aniline adsorbed on bare monoclinic ZrO2(001), coverage 0.93 per nm², intact
functional: r2SCAN+rVV10
remark: the surface is metastable, as it has a lower form
shortest N_ads–Zr_surf bond distance: 2.42 Å
shortest donor-H-to-acceptor distance in N-H···O hydrogen bonds from the adsorbate: 2.16 Å
largest Δd(C-N) on adsorption: 0.047 Å
largest Δd(N-H) on adsorption: 0.016 Å